Calculated properties

With r²SCAN, we obtain for HfO2 (P2_1/c, No. 14) (baddeleyite structure, axes a < b < c, β = 100°, in biaxial tension in (100), equal strains in the plane, free along its normal) a distance between the Hf-O neighbours that the load stretches most (at 0% biaxial strain) of 2.231 Å, a distance between the Hf-O neighbours that the load stretches most (at 0.8% biaxial strain) of 2.255 Å, a distance between the Hf-O neighbours that the load stretches most (at 2% biaxial strain) of 2.294 Å, a distance between the Hf-O neighbours that the load stretches most (at 3% biaxial strain) of 2.337 Å, a distance between the Hf-O neighbours that the load stretches most (at 4% biaxial strain) of 2.399 Å and a distance between the Hf-O neighbours that the load stretches most (at 4.8% biaxial strain) of 2.478 Å.